* K in Fm-3m: PET-OMat-S (machine-learned potential) energy relative to the bcc structure -1.64 meV/atom
* 4H hexagonal metallic silver: EAM (force field) energy relative to the bcc structure -36.64 meV/atom
* fcc elemental tantalum: revPBE (remark: doubtful: it includes the strain energy of another functional's geometry) energy relative to the bcc structure 235.8 meV/atom
* Nb in Fm-3m: EAM (force field) energy relative to the bcc structure 187.0 meV/atom
* Ti in Fm-3m: spline MEAM (force field) energy relative to the bcc structure -72.40 meV/atom
* hcp elemental lithium in P6<sub>3</sub>/mmc, No. 194: MACE-MPA-0 (machine-learned potential) energy relative to the bcc structure 1.40 meV/atom
* hcp nickel: CHGNet 0.3.0 (machine-learned potential) energy relative to the bcc structure -73.94 meV/atom
* indium metal in P6<sub>3</sub>/mmc, No. 194, initial symmetry P63/mmc: PET-OMat-S (machine-learned potential) energy relative to the bcc structure -10.00 meV/atom